Simulation summary

* Be$_{2}$PN$_{3}$ (#36), scandium-on-beryllium substitution, in the growth that favours it most: r²SCAN with HSE06 band edges (remark: further charges may be stable) charge-state +1 formation energy (E$_{F}$ at the VB maximum) 0.02 eV, charge-state 0 formation energy (E$_{F}$ at the VB maximum) 5.14 eV, charge-state -1 formation energy (E$_{F}$ at the VB maximum) 10.23 eV